1. hexagonal Sc$_2$Mn$_3$Cu$_9$As$_7$ (space group P$\bar{6}$, #174): DFT-r2SCAN volume per atom 15.1 A^3/atom
2. tetragonal Ba$_2$YTaO$_6$ (space group I4/m, #87): DFT-r2SCAN volume per atom 15.1 A^3/atom